Simulation summary

Task: estimate the DD-RSH-CAM result for interstitial Co in cubic SrTiO3 [Pm-3m] (remark: a lower state may be missing; less sure for a partly filled d or f shell; an unsure finite-size correction; the carriers may be the host's own; a charge may not be stable; this method missed its lab check).
Answer: transition level above valence band (+5/+3) 1.00 eV and transition level below conduction band (+5/+3) 3.27 eV

Task: estimate the optB88-vdW//rev-vdW-DF2 result for the reaction SiN* → N* + Si* on Ru(10-15) (remark: not checked against measurements).
Answer: reaction energy (each species adsorbed separately) -0.65 eV

Task: estimate the HSE06-D3(BJ)//r2SCAN+rVV10 result for H2O adsorbed on a full inhibitor layer of trimethoxy(propyl)silane (bound by Si(nPr)(OMe)3 + H* → SiC5H13O2* + CH4O; 1.6 per nm²) on amorphous Ta2O5 with 4.7 OH per nm² (1.27 nm² cell) (remark: r2SCAN+rVV10 missed its lab check on layers' densities and losses; one patch of a glass that a learned potential made; the slab has a lower form).
Answer: molecular adsorption energy (negative if bound) -0.52 eV

Task: estimate the LDA on r2SCAN+rVV10 geometries result for a (0001)-cut slab of B4 (wurtzite, P63mc) ZnO with 3 cationic layers and vacuum on both sides (bare, faces named by its polarization as cut) (remark: not checked against measurements; the film left that phase as it relaxed, and what it became depends on the search).
Answer: excess energy per surface area (mean of both faces, relative to the crystal) 0.947 J/m², energy relative to the bulk wurtzite (P63mc) phase 356.3 meV per cation and vacuum level at the polarization's positive face minus that at its negative face -0.01 eV

Q: What does RPBE give for the bcc Mo(110) / 9 atomic planes of O-terminated monoclinic MoO2(010) / hcp Ru(0001) junction (layers given from bottom to top, coincidence supercell of 23:6:27 surface cells, strain ≤ 4%, close-packed directions rotated by 5° then 24° from one crystal to the next) (remark: the same calculation in r2SCAN missed its lab check; an idealized interface; a layer is distorted or partly rebuilt; a lower structure may exist)?
A: The work of adhesion (between the lower Mo and the MoO2) is 1.74 J/m² and the work of adhesion (between the MoO2 and the upper Ru) is 0.69 J/m².

Task: estimate the r2SCAN result for the substitutional Ti-S pair (both on Cu sites) in cubic Cu [Fm-3m, #225] (cell with 108 lattice sites, actual separation 3.35 Å, nominal site separation 3.57 Å, 4 mutual host neighbours).
Answer: shortest S-Cu distance 2.43 Å and displacement of S off the lattice site 0.24 Å

Q: What does r2SCAN give for an In atom (with a share of the trapped electrons; neighbours O at 2.10, 2.17 and 2.28 Å; nearest metal Ga at 2.66 Å; 1.72 Å from the defect) at an O vacancy holding one H (charge -1; as H on metal; the missing O was bonded to 1 In, 2 Ga and 1 Zn; nearest metals Ga at 1.3 Å, In at 1.7 Å, Zn at 2.7 Å, Ga at 3.1 Å and Zn at 3.3 Å) in amorphous In-Ga-Zn oxide (In:Ga:Zn = 2:1:3) (remark: not checked against measurements; a learned potential made the glass; metals trap two of the electrons, and in HSE06 such forms are almost never as stable as charge +1; without the cell's charged background, about 0.2 eV higher per unit of positive charge; with the core hole its sign may differ)?
A: The initial-state In 1s binding-energy shift (relative to its element's mean in the defect-free film) is 0.33 eV and the initial-state In 1s binding-energy shift (relative to the same atom without the defect) is -0.07 eV.

Q: What does HSE06 on r2SCAN+rVV10 geometries give for P42/nmc tetragonal HfO2, Dy on 12.5% of cation sites, compensating O vacancies on 3.12% of O sites (unstressed, disorder represented by a single Hf28Dy4O62 quasirandom cell) (remark: not checked against measurements; the tetragonal cell is distorted, and is tetragonal only on average; 4f levels left out)?
A: The highest filled level relative to the polar Pca21 phase's (aligned at the anions) is 0.02 eV and the lowest empty level relative to the polar Pca21 phase's (aligned at the anions) is 0.62 eV.